Simulation summary

The band of the bend of OH bonded to Hf and Si (one mode per cell) at the reacting site before the step O-Hf(OMe)3* + H2O → O-Hf(OH)(OMe)2* + MeOH (earlier: Hf(OMe)4 monomer binds at O-H and loses OMe as MeOH) on α-cristobalite SiO2(101) with 4.9 single silanols per nm² (1.6 nm² cell) was studied in DFT (PBEsol) (remark: not checked against measurements), where its infrared intensity (per cell, field normal to the surface) equals 78 km/mol. The band of the torsion of CH3 bonded to C (mixed with the motion of the slab's own bonds; one mode per cell) at the reacting site after the step N-H* + Hf(NEtMe)4 → N-Hf(NEtMe)3* + HNEtMe on dimerized Si(100)-(2×1) slab with one Si–NH2 and one Si–H bond per dimer (all Si–NH2 on the same side of the row) (A_cell = 1.2 nm²) was studied in DFT (PBEsol) (remark: not checked against measurements; the product may have lower forms; less sure, as it couples to atoms that were held), where its infrared intensity (per cell, field normal to the surface) equals 0.5 km/mol.